Task: estimate the HSE06-D3(BJ)//r2SCAN+rVV10 with a ωB97M-V cluster correction result for the etch step (*NH)SiF3 + HF(g) + H2O(g) → *NH2 + H2O(g) + SiF4(g) (HF breaking the last Si-N back bond, with H2O as the proton's relay) on α-cristobalite SiO2(101) slab terminated by 4.9 single Si–OH groups per nm² of surface (1.63 nm² cell) (remark: r2SCAN+rVV10 missed its lab check on barriers; a lower path may exist; the reference surface relaxed to a lower form).
Answer: transition-state energy relative to the separated reactants -0.15 eV